1. HfZrO4 [P-1], interstitial Fe, an ordered alloy: HSE06 (remark: a lower state may be missing; a charge may not be stable; this method missed its lab check) maximum stable charge state 4 e
2. α-GeSe [Pnma], interstitial O: r²SCAN+rVV10 with HSE06 band edges (remark: a lower state may be missing; a further charge may be stable) maximum stable charge state 0.00 e, minimum stable charge q$_{min}$ -2 e
3. ZrO2 [P42/nmc], Li on Zr's site: HSE06 (remark: a further charge may be stable) maximum stable charge state 2 e, minimum stable charge q$_{min}$ -3 e
4. cubic yttria, substitutional Sb on the Y site, Wyckoff 8a site, 6-fold coordinated by O, mean neighbour distance 2.28 Å: DD-RSH-CAM maximum stable charge state 2 e, minimum stable charge q$_{min}$ -2 e
5. carbon (C) [Fd$\bar{3}$m, cubic], interstitial W atom: DD-RSH-CAM (remark: a lower state may be missing; a charge may not be stable; this method missed its lab check) maximum stable charge state 2 e
6. ordered Ga$_{0.125}$Al$_{0.875}$N [Cm, monoclinic], substitutional C on the Al site, ordered compound, not a random alloy, Wyckoff site 4b, 4 × N at d$_{avg}$ = 1.89 Å: r²SCAN with HSE06 band edges (remark: this method missed its lab check) maximum stable charge state 1 e, minimum stable charge q$_{min}$ -1 e
7. 4H-silicon carbide, substitutional Ti on the Si site, Wyckoff 2a site, 4-fold coordinated by C, mean neighbour distance 1.88 Å: DD-RSH-CAM (remark: this method missed its lab check) maximum stable charge state 0.00 e, minimum stable charge q$_{min}$ -1 e
8. ordered In$_{0.125}$Al$_{0.875}$N [Cm, monoclinic], interstitial Ar atom, ordered phase of the alloy: r²SCAN with HSE06 band edges (remark: the carriers may be the host's own; a lower state may be missing) maximum stable charge state 2 e, minimum stable charge q$_{min}$ 0.00 e
9. alpha-Ga2O3 [R-3c], interstitial Cl: HSE06 (remark: a lower state may be missing; a further charge may be stable; this method missed its lab check) maximum stable charge state 5 e
10. hexagonal lanthana [P$\bar{3}$m1, trigonal], substitutional W on the La site: r²SCAN with HSE06 band edges (remark: a further charge may be stable) maximum stable charge state 3 e, minimum stable charge q$_{min}$ -3 e
11. zinc orthostannate (Zn$_2$SnO$_4$) [P4$_1$22, tetragonal], substitutional La on the Zn site, 4c Wyckoff site, 4 O neighbors, mean distance 1.99 Å: r²SCAN with HSE06 band edges (remark: a further charge may be stable; this method missed its lab check) maximum stable charge state 1 e, minimum stable charge q$_{min}$ 0.00 e
12. t-hafnia, interstitial C atom: DD-RSH-CAM (remark: a lower state may be missing; a further charge may be stable; this method missed its lab check) maximum stable charge state 4 e, minimum stable charge q$_{min}$ 0.00 e
13. diamond-cubic germanium [Fd$\bar{3}$m, cubic], interstitial Li atom: r²SCAN with HSE06 band edges (remark: a lower state may be missing; this method missed its lab check) maximum stable charge state 1 e, minimum stable charge q$_{min}$ 0.00 e
14. ferroelectric lithium tantalate [R3c, rhombohedral], substitutional H on the O site: HSE06 (remark: a further charge may be stable; this method missed its lab check) maximum stable charge state 1 e, minimum stable charge q$_{min}$ 0.00 e
15. cubic STO, substitutional S on the O site: r²SCAN with HSE06 band edges (remark: a further charge may be stable) maximum stable charge state 4 e, minimum stable charge q$_{min}$ 0.00 e
16. tetragonal perovskite BTO, substitutional C on the O site, 2c Wyckoff site, 2 Ti neighbors, mean distance 1.99 Å: DD-RSH-CAM (remark: the perfect host is probably unstable at 0 K; a further charge may be stable) maximum stable charge state 4 e, minimum stable charge q$_{min}$ -2 e
17. anosovite-type tantalum(V) nitride, substitutional O on the N site, Wyckoff position 8f, coordinated by 3 Ta at 2.01 Å on average: r²SCAN with HSE06 band edges (remark: a further charge may be stable; this method missed its lab check) maximum stable charge state 1 e, minimum stable charge q$_{min}$ 0.00 e
18. c-silicon, substitutional Na: HSE06 maximum stable charge state 1 e
19. tetragonal magnesium fluoride, substitutional Mo on the Mg site: DD-RSH-CAM (remark: a further charge may be stable; the carriers may be the host's own; a charge may not be stable) maximum stable charge state 4 e
20. zinc-blende Ge$_{0.5}$Si$_{0.5}$ [F$\bar{4}$3m, cubic], substitutional Rh on the Ge site: r²SCAN with HSE06 band edges maximum stable charge state 1 e, minimum stable charge q$_{min}$ -1 e
21. molybdenite (molybdenum disulphide) [P6$_3$/mmc, hexagonal], interstitial Zn atom: r²SCAN+rVV10 with HSE06 band edges (remark: a further charge may be stable; a lower state may be missing) maximum stable charge state 2 e, minimum stable charge q$_{min}$ 0.00 e
22. zinc-blende gallium(III) phosphide [F$\bar{4}$3m, cubic], substitutional Mo on the Ga site: HSE06 maximum stable charge state 1 e, minimum stable charge q$_{min}$ -1 e
23. cubic Sc2O3 [Ia-3], As on Sc's site, on the 8a site with 6 O neighbours at a mean 2.12 Å: r²SCAN with HSE06 band edges (remark: a further charge may be stable) maximum stable charge state 2 e, minimum stable charge q$_{min}$ 0.00 e
24. wurtzite cadmium sulphide [P6$_3$mc, hexagonal], substitutional Sn on the Cd site: r²SCAN+rVV10 with HSE06 band edges (remark: a further charge may be stable) maximum stable charge state 2 e, minimum stable charge q$_{min}$ 0.00 e
25. β-MoSi2 [P6222], interstitial Cu: r²SCAN with HSE06 band edges (remark: a lower state may be missing; this method missed its lab check) maximum stable charge state 1 e, minimum stable charge q$_{min}$ 0.00 e
26. zinc-blende ZnSe [F-43m], Ru on Zn's site: r²SCAN with HSE06 band edges maximum stable charge state 2 e, minimum stable charge q$_{min}$ -1 e
27. indium gallium zinc oxide (ZnInGaO$_4$) [R3m, rhombohedral], substitutional Zr on the Ga site: DD-RSH-CAM (remark: a further charge may be stable; this method missed its lab check) maximum stable charge state 1 e, minimum stable charge q$_{min}$ 0.00 e
28. zinc-blende boron phosphide, substitutional Ge on the P site: r²SCAN with HSE06 band edges (remark: this method missed its lab check) maximum stable charge state 0.00 e, minimum stable charge q$_{min}$ -1 e
29. ordered Ge$_{0.25}$Si$_{0.75}$ [P$\bar{4}$m2, tetragonal], substitutional La on the Ge site, ordered phase of the alloy: HSE06 (remark: a further charge may be stable; this method missed its lab check) maximum stable charge state 1 e, minimum stable charge q$_{min}$ -1 e
30. h-boron nitride, substitutional Nb on the B site: r²SCAN+rVV10 with HSE06 band edges maximum stable charge state 2 e, minimum stable charge q$_{min}$ -2 e
31. rutile (titania), interstitial Mn atom: HSE06 (remark: a lower state may be missing; a charge may not be stable; a further charge may be stable; this method missed its lab check) maximum stable charge state 7 e
32. alpha-silicon nitride, substitutional Pd on the Si site, 6c Wyckoff site, 4 N neighbors, mean distance 1.74 Å: HSE06 maximum stable charge state 1 e, minimum stable charge q$_{min}$ -4 e